Computed values

Cu4Al3GaO8 [C2/m] by DFT-PBEsol -> formation energy referenced to the P63/mmc phases of CuAlO$_2$ and CuGaO$_2$ 6.447 meV atom⁻¹
Cu$_2$AlGaO$_4$ [Imm2] by DFT-PBEsol -> formation energy referenced to the P63/mmc phases of CuAlO$_2$ and CuGaO$_2$ 7.803 meV atom⁻¹